Calculated properties

We ran r2SCAN on F_O in ζ-Nb2O5 (8f Wyckoff site, 2 Nb neighbours, mean distance 1.94 Å) and found that its distance between F and its nearest neighbor Nb in the 0 charge state is 2.06 Å and its F dopant offset from the lattice site at q = 0 is 0.09 Å.